| Crystal | Symmetry | System | Method | Remark | Result |
|---|---|---|---|---|---|
| Na₂AuCoO₄ | Cm | +0.75% biaxial strain in the (100) plane | OFR2 | - | net magnetization 0.00 μB/atom |
| K2NiF4-type Rb2ZnF4 | I4/mmm | - | vdW-DF2 | - | V/N 18.1 Å³ per atom |
| La₂NiPtSi₂ | Pc | - | DFT-HSE06 | - | calculated E_gap 0.00 eV |
| Rb₅AuI₄ | I4/mmm | - | HISS | - | calculated E_gap 3.55 eV |
| AgHS | Aem2 | -1.5% biaxial strain in the (100) plane | rVV10 | - | calculated smallest direct gap 2.099 eV |
| CsKSbF₆ | P3m1 | - | SevenNet-0 (machine-learned potential) | without LO-TO splitting | highest Γ-point phonon frequency 478 1/cm |
| Li₄HCl₂Br | P2/m | - | DFT-r2SCAN | - | V/N 16.5 Å³ per atom |
| Sr₃MgCo₂O₆ | C2 | - | rigid-ion Morse (force field) | not the ground state | VRH shear modulus G 22.39 GPa; Hill-averaged Young's modulus 61.31 GPa; maximum zone-centre phonon frequency ω_max of the modelled cell 659.0 1/cm; SrMgO₂–SrCoO₂ mixing energy (P3121 endmembers as reference) 0.005 meV per atom; isotropic Poisson ratio (VRH) 0.369; speed of sound (longitudinal, polycrystalline) 4.941 km/s |
| Cs₃Au₂Br | Immm | - | LAK | - | harmonic mean of the directional hole effective masses 1.039 m_e |
| MgCu₄S₃Te₂ | R3m | - | MACE-MPA-0 (machine-learned potential) | - | VRH shear modulus G 11.73 GPa; Hill-averaged Young's modulus 32.88 GPa; elastic tensor component C11 69.28 GPa; elastic tensor component C12 48.40 GPa; elastic tensor component C13 40.60 GPa; elastic tensor component C33 114.2 GPa |
| AuCd-type MoPt | - | +1.2% shear strain between [010] and [001] | DFT-PBEsol | - | calculated E_gap 0.00 eV |
| Hg4ZnSe2Te3 | Imm2 | +1.5% shear strain between [001] and [010] | rev-vdW-DF2 | - | calculated E_gap 0.00 eV |
| CaSc₂Rh₃ | P4/mmm | - | DFT-HSE06 | - | bulk modulus B_0 112 GPa |
| GaGeSb | P3̄m1 | - | DFT-PBEsol | - | V/N 26.8 Å³ per atom |
| MgRh2In | Fm-3m | - | DFT-r2SCAN | - | lattice parameter a 6.292 Å; calculated density 9.196 g/cm^3; average distance from each atom to its closest neighbor 2.725 Å |
| Hg4STe3 | R3m | on the lattice of Cd4STe3 | optPBE-vdW | - | density of states N(E) averaged over approximately E_F ± 0.2 eV 0.070 states/eV per atom |